Computed values

According to B2GP-PLYP-D3(BJ)//ωB97X-D3(BJ), the gas-phase dissociation MoO2Cl2(SMe2) → MoO2Cl2 + Me2S (remark: not checked against measurements) has a bond dissociation energy at 0 K of 0.69 eV.

According to CCSD(T)//ωB97X-D3(BJ), the gas-phase dissociation AlPhCl2 → AlPhCl + Cl (remark: not checked against measurements) has a bond dissociation energy at 0 K of 5.14 eV.